Mg2Zn3O5 [Imm2] / PBEsol / static relative permittivity 8.1